DFT results

We ran PBEsol on the band of the umbrella of CH3 bonded to Al (4 modes per cell) at the reacting site after the step O-SiMe3* + Al2Me6 → O-Al2Me5* + SiMe4 (earlier: SiMe3(NMe2) binds at O-H and loses NMe2 as HNMe2) on (101) surface of α-cristobalite SiO2 with 4.9 Q³ silanols/nm² (simulation cell of 1.6 nm²) (remark: not checked against measurements; the product may have lower forms) and found that its IR intensity per cell with the field normal to the surface is 32 km/mol.